Computed values

compound & space group & case & functional & remark & result \\
\hline
ordered Cd₀.₂₅Zn₀.₇₅S & - & (11-20) film, ca. 8 Å thick, in the ordered crystal's own setting, outermost S sites occupied by O & PBE & - & ionization potential 5.96 eV \\
PdAg₃ & Pm3̄m & - & EAM (force field) & - & volume 16.3 Å³ per atom \\
Zn₂CdMg₃O₆ & P3m1 & Ni on the Zn site (site 1 of 2), 1-in-6 replacement & HSE06 & - & computed gap between filled and empty levels 0.402 eV; net spin moment of the cell 2 μB; largest spin moment on one atom 1.704 μB \\
Hf₅CN₄ & I4/m & neutral C antisite on the N site, 30-atom host supercell, chemical potentials taken from the elemental phases & LDA & doubtful: it includes the strain energy of another functional's geometry & formation energy 2.36 eV \\
cuprite Cu₂O & - & neutral O vacancy, 24-atom simulation cell, O-rich chemical potentials & PBE & doubtful & formation energy 2.07 eV \\
GaAsP₂Se₆ & R3 & sheet, layer count 2 & rVV10 & - & mean distance to the nearest neighbour 2.384 Å; height between the outermost atoms 10.27 Å; mean spacing of the layers 6.668 Å \\
ReMo₂TaS₈ & Pmm2 & - & LDA & - & density of states within about 0.4 eV of the Fermi level 0.369 states/eV per atom \\
TiSiC₂(101̄0) & P6₃mc & 5.5 Å slab & PBE & - & electron affinity 2.92 eV \\
CuMgO₂(100) & Pmn2₁ & 8.3 Å slab & PBE & doubtful: it includes the strain energy of another functional's geometry & surface energy 1.16 J/m² \\
α-Hf(101̄0) & - & 13.9 Å slab & PBE & - & surface energy 1.87 J/m² \\
HfSSe & - & Cl on the S site in a sheet, 1-in-12 replacement & PBE & - & lattice constant a 3.714 Å; height between the outermost atoms 3.119 Å; mean distance from the doped site to its 3 nearest neighbours 2.730 Å; change in area per atom -0.423 % \\
CuPdSi₃Ge & R3m & - & PET-OMat-S (machine-learned potential) & doubtful: the cell and its end members may not have kept one structure & energy of mixing from PdCuSi4 and PdCuGe4 in the R-3m structure 19.80 meV/atom \\
AlNb₂C MAX phase & P6₃/mmc & neutral Al antisite on the C site, (0001) biaxial strain ε = -0.75% (indexed on the ordered crystal's axes), 32 atoms per cell, elemental reference states & PBE & - & formation energy 6.01 eV \\
NiCu4 & C2/m & - & MEAM (force field) & without LO-TO splitting & highest zone-center phonon frequency 249 cm⁻¹ \\
ordered Ge₀.₅Si₀.₅O₂(010) & Cc & 8.9 Å slab & MACE-MPA-0 (machine-learned potential) & - & surface energy 1.46 J/m² \\
IrLaSi₃(100) & I4mm & 4.3 Å slab & vdW-DF2 & - & density of states within about 0.2 eV of the Fermi level 0.635 states/eV per atom \\
Cd₂MgTe₃(010) & Imm2 & 13.7 Å slab & PBE+D3 & - & computed smallest direct gap 1.651 eV \\
CoFeAs₂(100) & Pmn2₁ & 5.1 Å slab & PBE & doubtful & work function 4.50 eV \\
MoTaS₄ & - & sheet & LDA & - & density of states within about 0.4 eV of the Fermi level 0.413 states/eV per atom \\
RuIn₈P₆As₃ & Cm & distant dopant pair & r²SCAN+rVV10 & doubtful & interaction energy of the pair (negative for attraction) -0.138 eV \\
Co2NiSi6 & P-3m1 & Zn substituting for Si (next to 4 Co), 1 in 24 & PET-OMat-S (machine-learned potential) & - & substitution energy 0.96 eV \\
Ti2ZnSi & Pmmm & (110) surface, 9.0 Å film & PBEsol & - & work function 4.28 eV \\
Al₃Th & P6₃/mmc & - & MACE-MPA-0 (machine-learned potential) & - & volume 21.0 Å³ per atom \\
ordered Sn₀.₂₅Ge₀.₇₅(112̄0) & R3m & slab thickness 8.3 Å, H-passivated & PBEsol & - & ionization potential 4.45 eV \\
YSc4N5 & C2/m & (100) surface, 18.8 Å film & PBE & - & surface energy 2.78 J/m² \\
Pb2Si2Ge3C & Fmm2 & - & optB88-vdW & doubtful: it includes the strain energy of another functional's geometry & formation energy 0.43 eV per atom \\
L21 SnFe₂Ti & - & - & PBE & - & density of states within about 0.4 eV of the Fermi level 0.366 states/eV per atom \\
SnSSe & Cm & sheet, 1 layer & LDA & doubtful & ionization potential 6.35 eV \\
ZrSiO4 & I-4m2 & (100) surface, 5.6 Å film & HSE06@PBE & - & computed smallest direct gap 5.257 eV \\
MgAgAs-type PbAuY & - & - & WC & - & density of states within about 0.4 eV of the Fermi level 0.127 states/eV per atom \\
1T-TiS2 & P-3m1 & - & PBEsol & doubtful & density of states within about 0.4 eV of the Fermi level 0.213 states/eV per atom \\
SnGe₂O₆ & C2/c & - & r2SCAN & - & computed widest gap near the Fermi level 3.063 eV; computed gap between filled and empty levels 3.063 eV \\